Relaxed structures from a DFT study of Al on Ge's site at the perfect screw dislocation in Ge (Fd-3m)

They can include metastable forms and reference structures, such as a clean host or a free molecule. Learned potentials proposed many of the starting structures, and made any amorphous part.

The defect in the dipole's cell (AlGe575, charge -1), relaxed in r2SCAN:
576
Lattice="21.2816 -19.7002 2.0054 20.7081 19.7002 -2.014 0 0 16.0607" pbc="T T T"
Ge 30.173 10.248 -1.002
Ge 27.838 9.477 -0.773
Ge 13.869 6.904 -0.661
Ge 13.872 9.363 -0.727
Ge 25.524 6.192 -0.56
Ge 16.189 10.208 -0.584
Ge 23.175 10.287 -0.566
Ge 16.185 12.669 -0.552
Ge 25.487 13.59 -0.606
Ge 18.555 6.138 -0.489
Ge 20.869 6.983 -0.478
Ge 20.857 9.443 -0.523
Ge 23.166 12.748 -0.514
Ge 18.5 13.51 -0.472
Ge 18.588 3.68 -0.343
Ge 18.475 15.969 -0.336
Ge 20.781 16.823 -0.312
Ge 20.718 19.279 -0.056
Ge 14.191 -0.476 0.048
Ge 16.448 0.378 -0.034
Ge 40.81 0.404 0.002
Ge 5.838 0.472 0.085
Ge 30.075 0.517 0.337
Ge 25.76 -3.661 0.409
Ge 14.116 -2.94 0.373
Ge 5.715 2.921 0.373
Ge 36.079 3.64 0.404
Ge 28.074 -2.804 0.546
Ge 33.782 2.76 0.536
Ge 8.048 3.671 0.628
Ge 11.826 -6.298 0.747
Ge 11.837 -3.878 0.667
Ge 8.048 6.15 0.731
Ge 30.466 -6.967 0.866
Ge 31.351 6.967 0.881
Ge 10.362 9.421 1.008
Ge 31.359 9.428 0.954
Ge 9.473 -6.99 1.084
Ge 10.362 6.954 1.089
Ge 32.784 -6.171 1.23
Ge 28.995 6.282 1.222
Ge 12.7 10.191 1.237
Ge 32.772 -3.698 1.302
Ge 28.986 3.865 1.299
Ge 26.677 10.289 1.286
Ge 26.674 12.758 1.347
Ge 7.064 -2.775 1.439
Ge 12.754 2.798 1.403
Ge 15.052 6.106 1.396
Ge 17.362 9.402 1.44
Ge 24.35 9.472 1.424
Ge 15.013 13.487 1.445
Ge 15.073 3.644 1.549
Ge 22.042 6.168 1.538
Ge 17.372 6.943 1.492
Ge 24.358 7.012 1.458
Ge 19.68 10.245 1.484
Ge 19.668 12.704 1.529
Ge 21.982 13.547 1.519
Ge 4.749 -3.641 1.563
Ge 35.101 -2.931 1.584
Ge 26.707 2.921 1.594
Ge 10.755 -0.568 1.672
Ge 19.761 2.857 1.701
Ge 22.067 3.707 1.677
Ge 21.95 16.005 1.663
Ge 35.008 -0.474 1.874
Ge 26.61 0.456 1.923
Ge 17.541 -0.455 2.035
Ge 24.36 -0.399 2.002
Ge 2.292 0.439 1.988
Ge 12.972 0.369 1.963
Ge 19.841 0.402 1.981
Ge 37.318 0.375 1.995
Ge 6.975 -0.341 2.115
Ge 20.039 -16.84 2.274
Ge 22.345 -15.984 2.297
Ge 22.238 -3.699 2.303
Ge 17.596 -2.912 2.277
Ge 24.542 -2.845 2.345
Ge 22.322 -13.526 2.433
Ge 19.957 -7 2.438
Ge 22.271 -6.156 2.448
Ge 15.288 -3.757 2.382
Ge 37.26 2.826 2.357
Ge 4.545 3.741 2.387
Ge 17.662 -12.759 2.477
Ge 24.636 -12.684 2.509
Ge 17.652 -10.3 2.529
Ge 24.636 -10.223 2.543
Ge 19.969 -9.458 2.483
Ge 15.301 -6.214 2.523
Ge 15.345 -13.599 2.572
Ge 26.959 -6.918 2.617
Ge 10.626 -2.894 2.613
Ge 12.985 -9.499 2.737
Ge 26.953 -9.377 2.683
Ge 12.989 -7.049 2.742
Ge 29.311 -3.643 2.683
Ge 32.552 3.643 2.66
Ge 29.297 -6.118 2.808
Ge 9.202 3.006 2.762
Ge 32.545 6.109 2.808
Ge 30.074 0.611 2.933
Ge 9.104 0.596 3.046
Ge 30.175 10.265 3.019
Ge 33.984 -7.058 3.232
Ge 8.299 -6.131 3.163
Ge 30.195 3.016 3.223
Ge 11.551 6.114 3.169
Ge 8.316 -3.656 3.283
Ge 31.628 -2.887 3.337
Ge 11.554 3.643 3.313
Ge 27.841 7.027 3.29
Ge 13.867 9.395 3.297
Ge 27.842 9.484 3.276
Ge 13.876 6.93 3.363
Ge 16.191 10.216 3.432
Ge 23.172 10.278 3.447
Ge 25.484 13.578 3.396
Ge 18.547 6.13 3.524
Ge 25.521 6.203 3.465
Ge 20.863 6.976 3.533
Ge 20.854 9.436 3.489
Ge 16.181 12.675 3.464
Ge 23.165 12.738 3.497
Ge 18.496 13.517 3.545
Ge 36.278 -3.753 3.584
Ge 3.545 -2.837 3.632
Ge 16.264 2.816 3.617
Ge 25.537 3.745 3.593
Ge 38.588 -2.911 3.695
Ge 23.233 2.894 3.71
Ge 18.576 3.67 3.669
Ge 18.47 15.977 3.684
Ge 20.776 16.827 3.708
Ge 38.545 -0.452 3.942
Ge 27.956 -0.335 3.871
Ge 3.381 -0.392 3.984
Ge 20.996 -0.422 4.024
Ge 16.309 0.37 3.988
Ge 23.274 0.439 3.995
Ge 33.97 0.372 4.008
Ge 40.843 0.402 3.994
Ge 20.7 19.281 3.99
Ge 13.99 -0.491 4.098
Ge 5.639 0.459 4.066
Ge 23.522 -16.807 4.276
Ge 18.864 -16.027 4.321
Ge 18.764 -3.732 4.302
Ge 21.069 -2.878 4.278
Ge 31.746 -0.56 4.285
Ge 18.79 -6.19 4.44
Ge 25.745 -3.638 4.42
Ge 14.113 -2.94 4.387
Ge 5.714 2.923 4.39
Ge 36.067 3.643 4.43
Ge 18.836 -13.566 4.462
Ge 25.809 -13.501 4.519
Ge 21.151 -12.72 4.452
Ge 21.143 -10.259 4.494
Ge 23.462 -9.416 4.535
Ge 16.476 -7.03 4.518
Ge 23.456 -6.953 4.482
Ge 28.061 -2.774 4.535
Ge 14.166 -12.787 4.627
Ge 16.48 -9.489 4.553
Ge 25.775 -6.106 4.578
Ge 11.78 -3.689 4.643
Ge 33.747 2.799 4.575
Ge 28.13 -12.685 4.693
Ge 14.165 -10.332 4.694
Ge 28.132 -10.227 4.707
Ge 11.782 -6.169 4.749
Ge 7.993 3.86 4.684
Ge 8.003 6.28 4.762
Ge 30.468 -6.98 4.886
Ge 31.356 6.952 4.885
Ge 30.46 -9.442 4.962
Ge 10.366 9.431 5.023
Ge 31.356 9.417 4.963
Ge 9.467 -6.969 5.111
Ge 10.358 6.97 5.097
Ge 32.824 -6.291 5.221
Ge 29.037 6.159 5.247
Ge 32.828 -3.869 5.291
Ge 29.04 3.684 5.348
Ge 12.696 10.213 5.277
Ge 26.658 10.318 5.303
Ge 7.075 -2.817 5.42
Ge 15.052 6.088 5.41
Ge 24.343 9.474 5.442
Ge 26.657 12.773 5.369
Ge 12.765 2.759 5.451
Ge 17.371 6.937 5.508
Ge 24.347 7.014 5.476
Ge 17.363 9.4 5.454
Ge 19.683 10.243 5.498
Ge 19.673 12.704 5.54
Ge 15.015 13.488 5.468
Ge 21.99 13.55 5.531
Ge 4.756 -3.662 5.564
Ge 35.109 -2.937 5.597
Ge 26.708 2.923 5.605
Ge 15.082 3.621 5.569
Ge 22.033 6.172 5.553
Ge 9.074 0.55 5.688
Ge 19.752 2.858 5.714
Ge 22.058 3.714 5.69
Ge 21.961 16.011 5.674
Ge 35.179 -0.473 5.927
Ge 26.82 0.473 5.895
Ge 17.532 -0.458 6.002
Ge 6.858 -0.388 5.979
Ge 24.504 -0.387 6.004
Ge 19.813 0.402 5.973
Ge 37.441 0.374 6.009
Ge 12.855 0.324 6.128
Ge 2.292 0.436 6.057
Ge 20.049 -16.844 6.286
Ge 22.354 -15.994 6.308
Ge 22.248 -3.688 6.322
Ge 17.587 -2.912 6.284
Ge 22.329 -13.533 6.447
Ge 15.283 -3.762 6.401
Ge 24.559 -2.835 6.372
Ge 37.277 2.818 6.363
Ge 4.542 3.741 6.4
Ge 17.658 -12.756 6.496
Ge 24.644 -12.69 6.525
Ge 17.652 -10.296 6.546
Ge 19.97 -9.454 6.502
Ge 19.962 -6.995 6.458
Ge 15.301 -6.22 6.53
Ge 22.278 -6.148 6.466
Ge 15.34 -13.596 6.598
Ge 24.636 -10.231 6.558
Ge 26.953 -6.948 6.626
Ge 9.203 2.874 6.629
Ge 12.979 -9.497 6.721
Ge 26.961 -9.414 6.691
Ge 12.979 -7.037 6.706
Ge 29.27 -3.656 6.672
Ge 32.507 3.635 6.712
Ge 29.276 -6.128 6.818
Ge 10.627 -3.022 6.777
Ge 32.522 6.11 6.832
Ge 31.716 -0.611 6.929
Ge 30.172 10.251 7.029
Ge 10.726 -0.612 7.062
Ge 8.278 -6.127 7.19
Ge 31.624 -3.021 7.218
Ge 11.53 6.109 7.175
Ge 33.975 -7.03 7.295
Ge 8.277 -3.657 7.332
Ge 11.513 3.636 7.297
Ge 27.833 7.033 7.255
Ge 13.874 9.36 7.301
Ge 27.836 9.482 7.26
Ge 30.192 2.879 7.371
Ge 13.869 6.902 7.368
Ge 16.189 10.208 7.445
Ge 25.487 13.592 7.426
Ge 18.554 6.138 7.543
Ge 25.521 6.196 7.471
Ge 20.857 9.444 7.509
Ge 23.175 10.288 7.466
Ge 16.185 12.67 7.48
Ge 23.166 12.749 7.517
Ge 36.275 -3.755 7.604
Ge 3.567 -2.841 7.637
Ge 16.282 2.824 7.644
Ge 25.536 3.739 7.611
Ge 20.868 6.984 7.554
Ge 18.501 13.509 7.558
Ge 38.581 -2.91 7.72
Ge 23.228 2.893 7.715
Ge 18.587 3.681 7.689
Ge 18.475 15.968 7.695
Ge 20.781 16.822 7.718
Ge 33.845 0.315 7.884
Ge 38.532 -0.456 8.005
Ge 3.523 -0.392 8.008
Ge 20.979 -0.422 8.011
Ge 27.847 -0.385 8.021
Ge 16.447 0.378 7.999
Ge 23.279 0.435 7.958
Ge 40.814 0.403 8.033
Ge 20.719 19.278 7.975
Ge 14.19 -0.475 8.08
Ge 5.84 0.472 8.115
Ge 23.517 -16.805 8.303
Ge 18.872 -16.023 8.33
Ge 18.757 -3.727 8.314
Ge 21.063 -2.876 8.29
Ge 30.063 0.555 8.3
Ge 25.754 -3.661 8.439
Ge 14.115 -2.939 8.404
Ge 5.716 2.92 8.403
Ge 36.069 3.619 8.433
Ge 18.841 -13.566 8.474
Ge 25.812 -13.501 8.544
Ge 21.154 -12.721 8.462
Ge 21.145 -10.262 8.507
Ge 23.462 -9.419 8.549
Ge 16.466 -7.032 8.535
Ge 23.454 -6.96 8.498
Ge 18.782 -6.187 8.454
Ge 14.147 -12.778 8.647
Ge 16.473 -9.491 8.57
Ge 25.774 -6.123 8.592
Ge 28.072 -2.814 8.585
Ge 33.754 2.752 8.558
Ge 14.146 -10.309 8.708
Ge 11.836 -3.877 8.698
Ge 8.049 3.671 8.658
Ge 28.125 -12.663 8.761
Ge 28.128 -10.21 8.754
Ge 11.826 -6.297 8.778
Ge 8.048 6.15 8.761
Ge 30.464 -6.968 8.898
Ge 31.351 6.966 8.913
Ge 30.465 -9.435 8.978
Ge 10.361 9.422 9.038
Ge 31.358 9.428 8.984
Ge 9.472 -6.988 9.116
Ge 10.362 6.954 9.119
Ge 28.996 6.276 9.247
Ge 32.78 -6.166 9.251
Ge 28.989 3.856 9.326
Ge 12.7 10.191 9.26
Ge 26.677 10.29 9.32
Ge 32.77 -3.689 9.355
Ge 12.754 2.798 9.434
Ge 15.052 6.107 9.427
Ge 26.674 12.758 9.38
Ge 7.064 -2.775 9.47
Ge 17.371 6.944 9.522
Ge 24.358 7.013 9.49
Ge 17.362 9.403 9.471
Ge 24.349 9.472 9.455
Ge 19.679 10.245 9.515
Ge 15.011 13.489 9.475
Ge 21.981 13.548 9.55
Ge 4.749 -3.64 9.594
Ge 35.104 -2.936 9.616
Ge 26.709 2.919 9.619
Ge 15.072 3.645 9.58
Ge 22.042 6.168 9.569
Ge 19.667 12.704 9.56
Ge 10.755 -0.568 9.704
Ge 19.762 2.857 9.733
Ge 22.069 3.708 9.71
Ge 21.948 16.005 9.694
Ge 34.982 -0.487 9.921
Ge 26.637 0.454 9.945
Ge 24.378 -0.397 10.024
Ge 2.292 0.438 10.017
Ge 12.971 0.37 9.994
Ge 19.842 0.402 10.014
Ge 37.301 0.369 10.015
Ge 17.542 -0.455 10.067
Ge 6.975 -0.34 10.146
Ge 20.039 -16.841 10.306
Ge 22.345 -15.985 10.328
Ge 22.24 -3.699 10.333
Ge 17.596 -2.912 10.308
Ge 15.288 -3.757 10.413
Ge 24.546 -2.844 10.379
Ge 37.251 2.818 10.391
Ge 4.544 3.74 10.417
Ge 22.321 -13.527 10.464
Ge 17.655 -12.769 10.507
Ge 24.636 -12.685 10.54
Ge 19.965 -9.462 10.514
Ge 19.956 -7.002 10.469
Ge 22.27 -6.157 10.479
Ge 15.334 -13.612 10.601
Ge 17.648 -10.307 10.559
Ge 24.636 -10.224 10.574
Ge 26.959 -6.92 10.649
Ge 15.301 -6.214 10.554
Ge 10.625 -2.894 10.644
Ge 26.952 -9.379 10.714
Ge 29.318 -3.648 10.72
Ge 32.547 3.631 10.701
Ge 12.985 -9.5 10.768
Ge 12.988 -7.049 10.772
Ge 29.295 -6.121 10.841
Ge 9.201 3.007 10.793
Ge 32.544 6.101 10.838
Ge 30.12 0.583 10.919
Ge 9.104 0.597 11.078
Ge 30.176 10.262 11.051
Ge 8.299 -6.131 11.195
Ge 30.196 2.99 11.243
Ge 11.55 6.115 11.199
Ge 33.983 -7.058 11.256
Ge 8.315 -3.656 11.314
Ge 11.553 3.644 11.344
Ge 27.847 7.016 11.322
Ge 13.865 9.399 11.326
Ge 27.845 9.476 11.305
Ge 31.628 -2.877 11.376
Ge 13.874 6.933 11.392
Ge 25.483 13.578 11.427
Ge 25.524 6.199 11.494
Ge 20.853 9.436 11.52
Ge 16.19 10.217 11.462
Ge 23.172 10.278 11.478
Ge 16.178 12.676 11.495
Ge 23.164 12.739 11.528
Ge 36.273 -3.752 11.626
Ge 16.264 2.817 11.647
Ge 25.545 3.741 11.624
Ge 18.547 6.131 11.555
Ge 20.863 6.977 11.565
Ge 18.494 13.518 11.575
Ge 38.584 -2.912 11.725
Ge 3.544 -2.837 11.663
Ge 23.239 2.892 11.739
Ge 18.577 3.671 11.699
Ge 18.467 15.979 11.715
Ge 20.774 16.827 11.738
Ge 27.988 -0.339 11.889
Ge 38.534 -0.454 11.969
Ge 3.38 -0.392 12.015
Ge 16.309 0.37 12.019
Ge 23.292 0.437 12.023
Ge 40.835 0.4 12.019
Ge 20.694 19.281 12.019
Ge 13.99 -0.491 12.129
Ge 21.008 -0.422 12.052
Ge 33.934 0.34 12.05
Ge 5.638 0.459 12.097
Ge 23.522 -16.808 12.306
Ge 18.766 -3.733 12.333
Ge 21.072 -2.878 12.309
Ge 31.702 -0.574 12.349
Ge 18.857 -16.032 12.35
Ge 14.113 -2.94 12.418
Ge 5.713 2.922 12.42
Ge 18.831 -13.571 12.493
Ge 25.808 -13.503 12.55
Ge 21.148 -12.723 12.482
Ge 21.142 -10.261 12.524
Ge 16.476 -7.032 12.548
Ge 23.456 -6.954 12.512
Ge 18.79 -6.191 12.47
Ge 25.754 -3.638 12.451
Ge 36.055 3.633 12.465
Ge 16.479 -9.492 12.583
Ge 23.461 -9.417 12.565
Ge 25.776 -6.107 12.609
Ge 28.073 -2.778 12.576
Ge 33.737 2.776 12.615
Ge 14.164 -12.793 12.659
Ge 28.129 -12.686 12.723
Ge 14.164 -10.337 12.724
Ge 28.131 -10.229 12.738
Ge 11.78 -3.69 12.674
Ge 7.992 3.86 12.714
Ge 11.781 -6.17 12.78
Ge 8.002 6.28 12.792
Ge 30.468 -6.982 12.92
Ge 31.359 6.943 12.918
Ge 30.459 -9.443 12.992
Ge 31.357 9.411 12.993
Ge 9.467 -6.971 13.142
Ge 10.357 6.971 13.128
Ge 10.365 9.432 13.054
Ge 32.827 -6.298 13.245
Ge 32.821 -3.884 13.329
Ge 29.044 6.139 13.276
Ge 12.695 10.214 13.309
Ge 26.659 10.314 13.331
Ge 29.053 3.659 13.389
Ge 15.051 6.091 13.44
Ge 26.657 12.77 13.398
Ge 7.074 -2.817 13.451
Ge 12.765 2.76 13.481
Ge 17.371 6.937 13.538
Ge 24.35 7.011 13.506
Ge 17.362 9.4 13.485
Ge 24.344 9.471 13.471
Ge 19.682 10.243 13.528
Ge 15.013 13.489 13.499
Ge 4.755 -3.661 13.595
Ge 35.097 -2.929 13.634
Ge 26.715 2.917 13.636
Ge 15.081 3.623 13.599
Ge 22.035 6.171 13.582
Ge 19.671 12.705 13.57
Ge 21.989 13.551 13.561
Ge 9.073 0.55 13.719
Ge 19.755 2.858 13.743
Ge 22.061 3.712 13.72
Ge 21.959 16.012 13.704
Ge 26.847 0.469 13.927
Ge 17.536 -0.458 14.031
Ge 35.161 -0.462 13.99
Ge 6.857 -0.388 14.01
Ge 24.525 -0.389 14.033
Ge 19.819 0.402 13.999
Ge 37.429 0.369 14.034
Ge 2.287 0.436 14.086
Ge 12.854 0.325 14.158
Ge 20.045 -16.846 14.315
Ge 22.35 -15.996 14.337
Ge 17.588 -2.913 14.313
Ge 15.283 -3.763 14.431
Ge 22.252 -3.688 14.352
Ge 24.565 -2.837 14.403
Ge 37.274 2.816 14.395
Ge 4.54 3.74 14.43
Ge 22.327 -13.536 14.476
Ge 17.654 -12.76 14.527
Ge 19.969 -9.455 14.532
Ge 19.962 -6.996 14.488
Ge 22.278 -6.149 14.496
Ge 15.336 -13.605 14.63
Ge 24.641 -12.693 14.554
Ge 17.651 -10.299 14.576
Ge 24.633 -10.236 14.588
Ge 15.301 -6.221 14.56
Ge 26.957 -9.42 14.721
Ge 12.979 -7.04 14.736
Ge 26.95 -6.956 14.655
Ge 29.29 -3.668 14.711
Ge 9.203 2.874 14.659
Ge 12.978 -9.5 14.751
Ge 29.268 -6.133 14.849
Ge 10.627 -3.022 14.807
Ge 32.499 3.62 14.76
Ge 32.523 6.097 14.865
Al 31.711 -0.596 14.969
Ge 10.726 -0.613 15.092
Ge 8.278 -6.128 15.22
Ge 31.633 -3.008 15.242
Ge 11.53 6.11 15.206
Ge 33.974 -7.029 15.326
Ge 11.513 3.636 15.327
Ge 27.838 7.026 15.283
Ge 8.276 -3.658 15.362
Ge 30.181 2.845 15.43
Ge 36.273 -3.754 15.632
Ge 25.539 3.735 15.641
Ge 3.566 -2.84 15.668
Ge 16.283 2.825 15.673
Ge 23.23 2.891 15.745
Ge 38.578 -2.909 15.751
Ge 38.528 -0.454 16.031
Ge 3.52 -0.392 16.037
Ge 20.982 -0.422 16.038
Ge 33.817 0.328 15.963
Ge 23.284 0.433 15.984
Ge 27.848 -0.365 16.08
Ge 23.515 -16.806 16.332
Ge 18.758 -3.727 16.343
Ge 21.064 -2.876 16.318
Ge 18.869 -16.024 16.359
Ge 18.841 -13.566 16.504
Ge 21.154 -12.721 16.492
Ge 21.145 -10.262 16.537
Ge 23.454 -6.96 16.528
Ge 18.782 -6.187 16.483
Ge 25.811 -13.502 16.574
Ge 16.473 -9.492 16.6
Ge 23.461 -9.42 16.579
Ge 16.467 -7.032 16.565
Ge 25.774 -6.124 16.62
Ge 14.146 -12.78 16.679
Ge 14.146 -10.311 16.738
Ge 28.124 -12.664 16.791
Ge 28.128 -10.211 16.784
Ge 30.464 -9.434 17.01
